HSE06 predicts that neutral Cd_Mg in ordered Mg0.4Cd0.6S (Imm2) (30-atom supercell, referenced to the pure elements) (remark: doubtful: it includes the strain energy of another functional's geometry) has a formation enthalpy of 1.62 eV. PBEsol predicts that neutral v_Rh (site 1 of 3) in V3Rh5 (Amm2) (supercell of 32 atoms, under rhodium-rich conditions) has a formation enthalpy of 2.81 eV. LDA predicts that neutral N_i in Au5SiSb (P4/mmm) (28-atom supercell, referenced to the pure elements) (remark: doubtful: it includes the strain energy of another functional's geometry) has a formation enthalpy of 1.58 eV. MACE-MPA-0+D3(BJ) (machine-learned potential) predicts that a neutral O vacancy (5-fold site) in Sr2ScSbO6 (C2/m) (30-atom cell, from the pure elements) has a formation enthalpy of 4.86 eV. r²SCAN+rVV10 predicts that neutral V_Co in Zr3Co2In3 (P31m) (24-atom supercell, referenced to the pure elements) has a formation enthalpy of 0.92 eV. HSE06 predicts that neutral V_Zr (site 1 of 2) in ZrCuGa (P-6m2) (36-atom supercell, referenced to the pure elements) (remark: doubtful: it includes the strain energy of another functional's geometry) has a formation enthalpy of 3.90 eV. r²SCAN predicts that neutral V_O (4-fold site) in TiBi2FeO6 (R3) (30-atom supercell, referenced to the pure elements) has a formation enthalpy of 4.08 eV. AM05 gives neutral H_i in ZnO (zinc oxide) (R3m) (supercell of 32 atoms, under oxygen-rich conditions) (remark: doubtful: it includes the strain energy of another functional's geometry) a formation enthalpy of 1.25 eV. r²SCAN predicts that a neutral V-on-Sc antisite in ScVO4 (P2/c) (48-atom cell, from the pure elements) has a formation enthalpy of 3.59 eV. MACE-MPA-0 (machine-learned potential) predicts that neutral V_Sr in SrCa4Ag2 (P2_1/m) (28-atom supercell, referenced to the pure elements) has a formation enthalpy of 1.23 eV. LDA predicts that neutral V_Cd (site 2 of 2) in CdBiSb (P1) (36-atom supercell, referenced to the pure elements) (remark: doubtful: it includes the strain energy of another functional's geometry) has a formation enthalpy of 0.44 eV. optB88-vdW gives a neutral Se vacancy in BaAg2InSe4 (I-42m) (32-atom cell, from the pure elements) (remark: doubtful: it includes the strain energy of another functional's geometry) a formation enthalpy of 1.31 eV. HSE06 gives a neutral Sn vacancy (6-fold site) in ZrCuSn (P31m) (27-atom cell, from the pure elements) (remark: doubtful: it includes the strain energy of another functional's geometry) a formation enthalpy of 2.77 eV. HSE06 predicts that a neutral Hf-on-Ta antisite in Hf3Ta2C5 (C2/m) (30-atom cell, from the pure elements) (remark: doubtful: it includes the strain energy of another functional's geometry) has a formation enthalpy of -0.58 eV. LDA predicts that neutral Zn_Y in YZnIn6 (P4/mmm) (32-atom supercell, referenced to the pure elements) (remark: doubtful: it includes the strain energy of another functional's geometry) has a formation enthalpy of 2.54 eV. PBEsol gives neutral V_O in Ba3SnO (Imma) (30-atom supercell, referenced to the pure elements) a formation enthalpy of 6.14 eV. optPBE-vdW gives a neutral As-on-P antisite (site 2 of 2) in GaAl6P4As3 (Imm2) (28-atom cell, from the pure elements) (remark: doubtful: it includes the strain energy of another functional's geometry) a formation enthalpy of 0.43 eV. HSE06 gives neutral Li_Ru in Li2MgRuO4 (P2/m) (32-atom supercell, referenced to the pure elements) (remark: doubtful: it includes the strain energy of another functional's geometry) a formation enthalpy of 0.33 eV. r²SCAN+D3(BJ)+SOC predicts that neutral v_Ti in TiV2Sn (P4_2/mmc) (32-atom supercell, referenced to the pure elements) has a formation enthalpy of 1.53 eV. r²SCAN+SOC predicts that neutral V_W (site 5 of 6) in ordered Hf0.5Ti0.5W7 (Cmmm) (32-atom supercell, referenced to the pure elements) (remark: doubtful: it includes the strain energy of another functional's geometry) has a formation enthalpy of 4.77 eV. N12 gives neutral Sn_i in InSnSe3 (P-1) (30-atom supercell, referenced to the pure elements) (remark: doubtful: it includes the strain energy of another functional's geometry) a formation enthalpy of -0.57 eV. PBEsol predicts that neutral V_La in LaYGa2Al2 (P-3m1) (24-atom supercell, referenced to the pure elements) has a formation enthalpy of 4.17 eV. r²SCAN predicts that neutral V_Mg in Ba3Mg2Al7 (C2/m) (36-atom supercell, referenced to the pure elements) (remark: doubtful) has a formation enthalpy of 1.00 eV. r²SCAN+D3(BJ)-ATM gives neutral V_Li in Li4Ca3Si2N6 (C2/m) (30-atom supercell, referenced to the pure elements) (remark: doubtful: it includes the strain energy of another functional's geometry) a formation enthalpy of 2.69 eV.